Simulation summary

compound & symmetry & case & functional & result \\
\hline
rhombohedral Hf$_4$NbN$_5$ & No. 166 & - & PBEsol & density of states N(E) averaged over approximately E$_F$ ± 0.2 eV 0.295 states/eV per atom \\
hexagonal Cr$_2$PGe & No. 187 & - & PBE & density of states N(E) averaged over approximately E$_F$ ± 0.2 eV 0.663 states/eV per atom; average Fermi velocity 2.337 10⁵ m/s \\
L12-ordered NiPd$_3$ & - & - & PBE & density of states N(E) averaged over approximately E$_F$ ± 0.2 eV 1.726 states/eV per atom; average Fermi velocity 2.664 10⁵ m/s; spin polarisation in the vicinity of the Fermi level -53.14 %; maximum local spin moment 0.807 Bohr magnetons \\
tetragonal CaCuO$_2$ & No. 123 & +1.2% biaxial strain in the (001) plane & r2SCAN & density of states N(E) averaged over approximately E$_F$ ± 0.2 eV 0.173 states/eV per atom; average Fermi velocity 6.756 10⁵ m/s \\
CoNiGeSi & P21 & -1.5% biaxial strain in the (010) plane & PBEsol & density of states N(E) averaged over approximately E$_F$ ± 0.2 eV 0.450 states/eV per atom; total energy per atom referenced to zero strain 5.046 meV per atom; average in-plane normal stress (+ tensile, − compressive) -4.604 GPa \\
tetragonal WGe$_2$ & No. 139 & - & LDA & density of states N(E) averaged over approximately E$_F$ ± 0.2 eV 0.295 states/eV per atom; average Fermi velocity 4.708 10⁵ m/s \\
trigonal PdSTe & No. 156 & on the lattice of HfSTe & PBE+D3(BJ) & density of states N(E) averaged over approximately E$_F$ ± 0.2 eV 0.343 states/eV per atom; average Fermi velocity 2.764 10⁵ m/s; directionally averaged bare plasma frequency 1.542 eV; intraband plasma frequency ω$_p$ (E ∥ ab) 1.519 eV; intraband plasma frequency ω$_p$ (E ∥ c) 1.586 eV; direction-averaged resistivity scaling figure of merit (ρ$_{0λ}$) 59.45 10⁻¹⁶ Ω m² \\
TiSi & Cmmm & - & SCAN & density of states N(E) averaged over approximately E$_F$ ± 0.2 eV 0.508 states/eV per atom; average Fermi velocity 5.018 10⁵ m/s \\